DFT results

tetragonal K4Cu3MnF12 in P4_2/mmc
functional: r²SCAN
ΔH_f: -2.6 eV atom⁻¹

Li6Mn2O5 in P-1
functional: r²SCAN
ΔH_f: -1.9 eV atom⁻¹

monoclinic Ag9FeO10 in C2/m
functional: r2SCAN+U
ΔH_f: -0.4 eV atom⁻¹

LiBeBO3 in P-6c2
functional: r²SCAN
ΔH_f: -2.6 eV atom⁻¹

rhombohedral Li8SiAs in R-3m
functional: GGA-PBE
ΔH_f: -0.4 eV atom⁻¹

tetragonal Na12O5Cl2 in I4/mmm
functional: r2SCAN+rVV10
ΔH_f: -1.4 eV atom⁻¹

CoNbTe2 in Cmce
functional: r²SCAN
ΔH_f: -0.4 eV atom⁻¹

tetragonal Cs2GeI2Br4 in I4/mmm
functional: r2SCAN+rVV10
ΔH_f: -1.2 eV atom⁻¹